Q: What does DFT-PBEsol give for SrHBr<sub>2</sub> in Pm?
A: The heat of formation is -1.7 eV per atom.

Task: estimate the DFT (r2SCAN) result for WIrRhAl in I4/mmm.
Answer: ρ 14.98 g/cc, average distance from each atom to its closest neighbor 2.610 Å, cell parameter a 4.002 Å, cell length c 14.00 Å, mean Rh–neighbor distance (12 nearest neighbors) 2.717 Å and mean Ir–neighbor distance (12 nearest neighbors) 2.717 Å